First-principles data

crystal	symmetry	system	method	result	measured
NbS$_3$-I	P-1, no. 2	W substitutional on Nb (W$_{\mathrm{Nb}}$) (site 2 of 2), 1 of 8 replaced	HSE06+D3(BJ)	substitution energy E$_{sub}$ 2.62 eV	-
tetragonal Zn$_4$PS$_2$Cl	I4/mmm, no. 139	-	OFR2	calculated bandgap 0.00 eV	-
D03 Fe$_3$Ga	-	-	r2SCAN+rVV10	electronic DOS in a window of about ±0.4 eV centered on the Fermi energy 0.747 states/eV per atom; spin polarization near E$_F$ -55.51 %; largest local spin magnetic moment μ$_{spin}$ 2.722 Bohr magnetons	ordered moment 2.18 μB (for Fe, 298 K, site D)
orthorhombic In$_6$Ga$_6$As$_{11}$P	Amm2, no. 38	-	r2SCANh	calculated bandgap 1.05 eV	-